formula & symmetry & theory & plasma frequency [eV] & root-mean-square Fermi velocity [×10⁵ m/s] & electrical resistivity times electron MFP [×10⁻¹⁶ Ω m²] & ħω_p,min [eV] & plasma frequency along the direction where it is highest [eV] & resistivity–mean free path product along the best axis [×10⁻¹⁶ Ω m²] \\
\hline
ErCoSi & Pnma & r²SCAN & 2.29 & 2.23 & 22.4 & 1.79 & 2.79 & 15.4 \\
Ho$_3$Ir$_3$Ga$_8$ & Immm & r²SCAN & 2.92 & 3.63 & 23.1 & 2.20 & 3.24 & 19.1 \\